Computed values

Co3 Cu5 (space group Pmmm) was studied in DFT-r2SCAN (remark: the magnetic order is undecided), where its net magnetic moment μ equals 0.00 μB per atom.

Cr1 Cu1 Ga1 O4 (space group C2/c) was studied in r2SCAN+U, where its net magnetic moment μ equals 0.29 μB per atom.

trithorium tetranitride (Th₃N₄) (space group I-43d) was studied in DFT-r2SCAN, where its net magnetic moment μ equals 0.00 μB per atom.

Within r2SCAN+U, Ca1 O2 Ti1 (space group R-3m) is found to have a net magnetic moment μ of 0.00 μB per atom.

Fe12 Ga5 Ge1 V6 (space group Pmmm) was studied in DFT-r2SCAN, where its net magnetic moment μ equals 0.00 μB per atom.

Cu1 Li6 N3 Ni2 (space group P-31m) was studied in DFT-r2SCAN (remark: the magnetic order is undecided), where its net magnetic moment μ equals 0.04 μB per atom.

Bi1 Na7 O10 Sn2 (space group C2) was studied in r2SCAN+rVV10, where its net magnetic moment μ equals 0.00 μB per atom.

Pd3V2O10 (space group P42/mnm) was studied in r2SCAN+rVV10 (remark: the magnetic order is undecided), where its net magnetic moment μ equals 0.00 μB per atom.

Ni2GaSiS4 (space group I-4) was studied in r2SCAN+rVV10, where its net magnetic moment μ equals 0.12 μB per atom.

Within r2SCAN+rVV10, Bi1 K1 O6 Re2 (space group Pmn2₁) is found to have a net magnetic moment μ of 0.00 μB per atom.

Within DFT-r2SCAN, Al2 Fe1 Lu1 (space group Cmcm) is found to have a net magnetic moment μ of 0.52 μB per atom.

Within r2SCAN+rVV10, Bi1 Hf1 O5 Y1 (space group P4mm) is found to have a net magnetic moment μ of 0.00 μB per atom.

Pt4Si (space group P63/mmc) was studied in DFT-r2SCAN, where its net magnetic moment μ equals 0.00 μB per atom.

F4 Ni1 Pd1 (space group Pmn2₁) was studied in r2SCAN+U, where its net magnetic moment μ equals 0.00 μB per atom.

In the lab, Ni3Pt (Pm-3m) shows a saturation moment per atom of 0.415 μB (Cu3Au type, 0 K, ordered state). L12 Ni₃Pt (space group Pm-3m) was studied in DFT-r2SCAN, where its net magnetic moment μ equals 0.72 μB per atom.

Rh1 Ta1 (space group P4/mmm) was studied in DFT-r2SCAN, where its net magnetic moment μ equals 0.00 μB per atom.

Cu2 O4 Ta1 (space group P2₁/c) was studied in DFT-r2SCAN, where its net magnetic moment μ equals 0.00 μB per atom.

Cd1 Cs2 Ge4 (space group F-43m) was studied in r2SCANh, where its net magnetic moment μ equals 0.00 μB per atom.

Fe4 Ga1 Ir3 (space group P-6m2) was studied in DFT-r2SCAN, where its net magnetic moment μ equals 0.73 μB per atom.

Pt9 Si1 (space group P4/nmm) was studied in DFT-r2SCAN, where its net magnetic moment μ equals 0.00 μB per atom.

Within DFT-r2SCAN, Fe2 Ge1 Sn1 (space group P3m1) (remark: the magnetic order is undecided) is found to have a net magnetic moment μ of 0.83 μB per atom.

Within DFT-r2SCAN, YMn2GeC (space group Cmcm) is found to have a net magnetic moment μ of 0.00 μB per atom.

Co5SiP2 (space group Amm2) was studied in r2SCAN+rVV10, where its net magnetic moment μ equals 0.00 μB per atom.

Within DFT-r2SCAN, As5 Cr3 Eu1 Ti1 (space group P4/nmm) (remark: the magnetic order is undecided) is found to have a net magnetic moment μ of 0.00 μB per atom.